Immm RbO(013) on Fd-3m Ge(100), fit 4 by r2SCAN+rVV10 with HSE06 band edges -> band offset VBM(RbO) − VBM(Ge) -1.01 eV, band offset CBM(RbO) − CBM(Ge) 1.82 eV
hexagonal K3Bi (0001)/cubic Ge (111) by r2SCAN+rVV10 with HSE06 band edges -> band offset VBM(K3Bi) − VBM(Ge) -0.221 eV, band offset CBM(K3Bi) − CBM(Ge) -0.722 eV